First-principles data

Crystal & Case & Theory & Remark & Electronic energy of the transition state relative to the separated reactants (Ge-O forms, H-O forms, Ge-H breaks, O-O breaks and H transfer) [kJ/mol] \\
\hline
aqueous oxidation of the Ge-H bond of GeH$_{2}$(SiH$_{3}$)-H (a SiGe cluster model) by H$_{2}$O$_{2}$ with HF & 3 extra waters included explicitly, relative to the preassociated etchant at 1 M, single-step oxidation path & ωB97M-V/SMD//B3LYP-D4 & this method missed its lab check; probably too high, as this functional overestimates saddles with a long O-O bond & 117.7 \\